When cubic Fr2PdH6 in Fm-3m (P = 4 GPa) is calculated with DFT (PBEsol), the lowest q = 0 optical phonon frequency ν_opt (minus sign if imaginary) is 57.81 cm-1, the ε∞ (isotropic average) is 3.483, the static refractive index n(0) averaged over directions is 1.866 and the double refraction (ne − no) is 0.000.